Computed values

magnesium zinc platinum oxide MgZnPtO4 [Imma, No. 74], (101) facet by r²SCAN => surface energy σ 1.38 J/m^2
strontium ruthenium oxide Sr3Ru2O9 [R-3m, No. 166], (10-14) facet by r²SCAN => surface energy σ 0.61 J/m^2
thorium silicide Th5Si4 [P6/mmm, No. 191], (21-30) facet by r²SCAN => surface energy σ 1.46 J/m^2
indium gallium telluride InGaTe2 [R3m, No. 160], (11-20) facet by r²SCAN => surface energy σ 0.49 J/m^2